SrNi2Ir [R-3m] / r²SCAN / Ni magnetic moment: 0.35 μ_B / Ir magnetic moment: 0.36 μ_B
α-BaV₂(P₂O₇)₂ / r2SCAN+U / bulk modulus K: 60 GPa
Cu1 Pt6 Rh1 [P4/mmm] / r²SCAN / magnetization: 0.24 T / P(E_F): -5 %
Eu3GaP3 [Cmce] / r2SCAN+rVV10 / reflectance at 450 nm: 31 % / reflectance at 550 nm: 30 % / reflectance at 633 nm: 29 % / reflectance at 650 nm: 28 %